Calculated properties

formula & symmetry & case & method & remark & result \\
\hline
4H-CSi & P6$_{3}$mc & Si-site Mg adjacent to Si-site vanadium, 4H polytype, charge 0, spin 1/2, on the hexagonal site of Si and the quasi-cubic site of Si, about C1 symmetry, nucleus: C with 4 Si at 1.88 to 1.90 Å, 2.89 Å from the atom with the most spin & DD-PBE0 on HSE06 geometries & - & isotropic ¹³C hyperfine coupling a 10.6 MHz; axial ¹³C hyperfine coupling b (A∥ = a + 2b) 9.37 MHz; net spin on the atom (in its Voronoi cell) 0.082 electrons \\
C & Fd$\bar{3}$m & ($\mathrm{Si_{C}}$–$\mathrm{C_{i}}$) defect complex, charge +1, spin 1/2, about Cs symmetry, nucleus: C with 3 C at 1.40 to 1.49 Å and 1 Si at 1.78 Å, 2.12 Å from the atom with the most spin & r2SCAN on HSE06 geometries & in a test radical the isotropic part was over 25% off the all-electron value & isotropic ¹³C hyperfine coupling a 102 MHz; axial ¹³C hyperfine coupling b (A∥ = a + 2b) 12.0 MHz \\